r2SCAN+D3(BJ) run on 3R-MoSSe, nanosheet, 2-layer finished: cleavage energy = 0.51 J/m²
r2SCAN+D3(BJ) run on H4CdZnO4 (P2/m), neutral O vacancy (1-fold site), 30-atom cell, from the pure elements finished: formation energy = 3.52 eV
rVV10 run on monoclinic MoNbS4 (Cm), P_S center (site 3 of 4), 1 out of 24 finished: density of states within about 0.4 eV of the Fermi level = 0.557 states/eV per atom
PBE+D3(BJ) run on tetragonal Au2BaO4 (I41/a), neutral V_Au center, simulation box of 28 atoms finished: net spin moment of the cell = 2.999 μB, largest spin moment on one atom = 0.359 μB